Computed values

Al_Si at the SiO2/4H-SiC(0001) interface, 0.58×10¹⁴ cm⁻² by DFT-r2SCAN (remark: includes band bending; an idealized interface; this method failed its lab check) -> upward shift of the SiO2 band edges relative to those of SiC caused by the dopant 0.14 eV
interstitial H at the SiO2/Si(110) interface, abrupt model, 0.8×10¹⁴ cm⁻² by DFT-r2SCAN (remark: another sort of site lies lower; a nearly equal site gives another shift; includes band bending; an idealized interface; this method failed its lab check) -> upward shift of the SiO2 band edges relative to silicon caused by the dopant -0.17 eV
SiO2/Si(110):P_Si, interface site, graded model, 0.8×10¹⁴ cm⁻² by DFT-r2SCAN (remark: a nearly equal site gives another shift; includes band bending; an idealized interface; this method failed its lab check) -> upward shift of the SiO2 band edges relative to silicon caused by the dopant -0.47 eV
As_Si at the SiO2/4H-SiC(0001) interface, 1.74×10¹⁴ cm⁻² by DFT-r2SCAN (remark: includes band bending; an idealized interface; this method failed its lab check) -> upward shift of the SiO2 band edges relative to those of SiC caused by the dopant -0.77 eV
interstitial Na at the SiO2/Si(111) interface, abrupt model, 0.49×10¹⁴ cm⁻² by DFT-r2SCAN (remark: includes band bending; an idealized interface; this method failed its lab check) -> upward shift of the SiO2 band edges relative to silicon caused by the dopant -0.93 eV
SiO2/Si(111):As_Si, interface site, graded model, 1.95×10¹⁴ cm⁻² by DFT-HSE06 (remark: a nearly equal site gives another shift; includes band bending; an idealized interface; this method failed its lab check) -> upward shift of the SiO2 band edges relative to silicon caused by the dopant -0.76 eV
SiO2/Si(111) abrupt interface with B substituted for Si, 1.95×10¹⁴ cm⁻² by DFT-HSE06 (remark: includes band bending; an idealized interface; this method failed its lab check) -> upward shift of the SiO2 band edges relative to silicon caused by the dopant 0.31 eV
interstitial Cl at the SiO2/Si0.75Ge0.25(001) interface, 1.66×10¹⁴ cm⁻² by DFT-HSE06 (remark: another sort of site lies lower; a nearly equal site gives another shift; includes band bending; this method puts another site lower; a lone dopant may differ; an idealized interface; this method failed its lab check) -> upward shift of the SiO2 band edges relative to those of Si0.75Ge0.25 caused by the dopant 0.28 eV